DFT (PBEsol) gives CsSbTe2 (space group R3m) (+3.6% shear, axes [0001] and [11-20]) (remark: doubtful) a directionally averaged hole effective mass (harmonic mean) of 1.318 m₀. DSH predicts that C18H8S4 (space group P21/c) has a calculated band-gap energy of 3.5 eV. PET-OMat-S (machine-learned potential) gives InGa3Al2N6 (space group R3) a mean atomic volume of 12 Å^3/atom. HSE06 hybrid DFT predicts that VCo3 (space group Pm-3m) (+2% equibiaxial strain in (111)) has a calculated band-gap energy of 0.0 eV. AK13 gives BaNiO2 (space group Cmcm) (ε_biax = +2.4% in the (100) plane, all other strains zero) a calculated Eg^dir of 1.103 eV. HSE06 hybrid DFT gives In3AlN3Sb (space group P3m1) (remark: doubtful: it includes the strain energy of another functional's geometry) a formation energy from the elements of -0.2 eV/atom. BEEF-vdW predicts that BiSbSe4 (space group C2/m) (remark: doubtful: it includes the strain energy of another functional's geometry) has a formation energy from the elements of -0.1 eV/atom. r2SCAN meta-GGA predicts that CaPt2Au4 (space group I4/mmm) (-1.2% [110] uniaxial strain) has an average DOS within approximately ±0.2 eV of the Fermi level of 0.374 states/eV per atom, an energy difference ΔE with respect to the unstrained lattice of 1.258 meV per atom and a tension-positive uniaxial stress of -1.995 GPa.